We ran r2SCAN on Hg replacing In (site 2 of 5) in As3In5N2 (Cm, no. 8) (1-in-15 replacement) and found that its density of states within about 0.4 eV of the Fermi energy is 0.143 states/eV per atom.

When Ga replacing Sn in ordered Sn0.25Si0.75 (P-4m2, no. 115) (1-in-8 replacement) is calculated with PBEsol (remark: doubtful: it includes the strain energy of another functional's geometry), the ΔE_sub is 0.00 eV.

We ran PW91 on a (1 1 1) slab of Ag3Pt (Pm-3m, no. 221) (6.9 Å slab) (remark: doubtful) and found that its density of states within about 0.2 eV of the Fermi energy is 0.257 states/eV per atom.

We ran PBE on O9Pb3TiZr2 (P3m1, no. 156) and found that its E_form is -2.44 eV/atom.